Calculated properties

crystal, system, theory, mean length of the bonds involved in the stretch [Å], Cartesian force constant of the bonded pair projected onto the bond axis [eV/Å²]
β-Si3N4(0001) with NH2 and NH coverages of 6.0 and 6.0 nm⁻², "band of the antisymmetric Mo-Cl stretch of Cl bonded to Mo (mixed with the skeletal bend at Mo bonded to four Cl and N; one mode per cell) at the reacting site before the step N-MoCl4* + NH3 → N-MoCl3(NH2)* + HCl (earlier: MoCl5 binds at N-H and loses Cl as HCl; one surface proton had also moved), 1.5 nm² per periodic cell", r²SCAN+rVV10, 2.345, 9.5